First-principles data

Formula & Space group & System & Theory & Result \\
\hline
Au1 Cu3 & - & (111)-oriented film, ≈11-Å-thick layer & DFT (PBEsol) & unit-cell parameter a 5.249 angstrom; avg. NN distance r$_{NN}$ 2.584 angstrom; thickness d from the bottommost to the topmost atom 8.634 angstrom \\
α-Ga2O3 & R-3c & (0001) surface, 9.0 Å film & DFT (PBE) & valence band maximum below the vacuum level 7.02 eV \\